First-principles data

When cleavage along a (0001) plane doped with Ca at Ru sites in hexagonal Ru (P63/mmc, #194) (3.95 Ca atoms/nm² (1 per 4 primitive surface cells), charge-neutral supercell, cleaved between atomic layers 2.13 Å apart) is calculated with DFT (r2SCAN) (remark: this method missed its lab check), the segregation energy per Ca atom from the bulk to the relaxed fracture surface (negative for an embrittler) is -3.59 eV and the relative change in relaxed cleavage energy compared with the pristine crystal is -39.6 %.